Calculated properties

Within optB86b-vdW, TlInI2 [Amm2] is found to have a formation energy per atom of -0.56 eV/atom.